First-principles data

The (110) surface plane of CrIrGa₂ in #225 (10.7 Å slab) was studied in HSE06 hybrid DFT (remark: doubtful: it includes the strain energy of another functional's geometry), where its surface energy per unit area equals 1.05 J/m².
Within HSE06+D3(BJ), a neutral vacancy on the indium sublattice in InGa₃S₄ in #160 (simulation box of 32 atoms) is found to have a theoretical ε(lowest unoccupied) − ε(highest occupied) of 0.000 eV and a maximum site-projected spin moment of 0.232 μB.
Within r2SCAN meta-GGA, Ta2MoSi2C5 in P3m1 is found to have a density of states within about 0.4 eV of the Fermi energy of 0.412 states/eV per atom.
Within SevenNet-0 (machine-learned potential), Zr₃Au₂Al in #227 is found to have a heat of formation of -0.46 eV/atom.
La₂IrRhB₂N₂ in #115 was studied in rev-vdW-DF2, where its density of states within about 0.2 eV of the Fermi energy equals 0.217 states/eV per atom.
A neutral N vacancy in RaThN2 in P63/mmc (32-atom cell, from the pure elements) was studied in r2SCAN meta-GGA, where its formation energy equals 2.92 eV.
RuIr in #164 was studied in DFT (PBEsol), where its mean atomic volume equals 13.7 Å³ per atom.
Cobalt-site iridium (8-fold site) in MnCo₃Ga₄ in #123 (substitution level 1/12) was studied in r2SCAN meta-GGA (remark: doubtful: the cells may be in different spin or electronic states, so their differences needn't come from the stated change), where its substitution energy E_sub equals -0.03 eV.
Within HISS, a (101) film of LaSc₅Zn₄ (thickness ≈ 10 Å, indices referred to the ordered cell, Hf substituted for the outermost Sc) is found to have a density of states within about 0.2 eV of the Fermi energy of 0.574 states/eV per atom.
Within MS1, Li₄Al₂Ga₂Te₅Se₃ in #1 is found to have a harmonic average of the effective mass of holes over crystal directions of 0.476 m₀.
Within PET-OMAD-S (machine-learned potential), the (10-10) surface plane of La₃In₂Ga in #164 (9.4 Å slab) is found to have a surface energy per unit area of 0.68 J/m².
Within HSE06 hybrid DFT, AgAu₃Sb in #15 is found to have a mean atomic volume of 19.0 Å³ per atom.